First-principles data

With DFT-PBEsol, we obtain for NaN3 (R-3m) (at 10 GPa) a hole effective mass (harmonic mean over directions) of 1.726 m0.
With WC, we obtain for fluorite cadmium difluoride an electron effective mass m* of 0.37 m0. Experiment gives CdF2 (Fm-3m) an electron mass of 0.4 m_e.
Calculations on CMo<sub>2</sub>Si (P-6m2, hexagonal) with DFT (LDA) yield a DOS near E<sub>F</sub> (about ±0.2 eV) of 0.381 states/eV per atom and an average v<sub>F</sub> of 4.284 10⁵ m/s.
With DFT-r2SCAN, we obtain for GaN<sub>2</sub>Sc (P3m1, trigonal) (ε<sub>biax</sub> = -1% in the (0001) plane) (remark: doubtful) a hole effective mass (harmonic mean over directions) of 2.699 m0.